DFT results

Au3In(100) surface (Pmmn, no. 59), 9.4 Å thick film by PBE (remark: doubtful: it includes the strain energy of another functional's geometry) → surface energy γ 0.5 J m⁻²
ordered Sn0.5Si0.5O2(100) surface (I-4, no. 82), 13.1 Å thick film by r2SCAN → surface energy γ 0.8 J m⁻²